Calculated properties

HSE06 hybrid DFT predicts that AlGaB2P4 in Cm, #8 has a calculated minimum vertical band gap of 1.714 eV.

HSE06 hybrid DFT predicts that ZrBaAs2O8 in P-3, #147 has a calculated band gap of 5.9 eV.

DFT (PBEsol) predicts that hexagonal tricobalt nitride has a V/N of 9 Å³ per atom.

HSE06 hybrid DFT gives CdPbSTe in R3m, #160 a calculated minimum vertical band gap of 2.055 eV and a hole conductivity effective mass (directional harmonic mean) of 0.502 mₑ.

vdW-DF3-opt1 gives Ba4SnGeSeS7 in P1 a formation energy per atom of -1.6 eV per atom.

WC gives Y2SiGe in Amm2 (remark: doubtful: it includes the strain energy of another functional's geometry) a mixing energy relative to YSi and YGe in the Cmcm structure of 7.907 meV/atom.

DFT (PBEsol) predicts that Ca3Fe2O5 in Immm (remark: doubtful: two programs disagree under PBEsol) has a largest local magnetic moment (spin contribution) of 2.107 Bohr magnetons.

DFT (PBEsol) gives Pd2PtZr in P4/mmm, #123 a V/N of 16 Å³ per atom.